Computed values

| Compound | Space group | System | Method | Net spin moment of the cell [μB] | Largest spin moment on one atom [μB] |
|---|---|---|---|---|---|
| Cs$_{2}$MoCl$_{4}$I$_{2}$ | I4/mmm, No. 139 | neutral vacancy on the cesium sublattice (V$_{Cs}$), 36-atom supercell | HSE06 | 7 | 1.593 |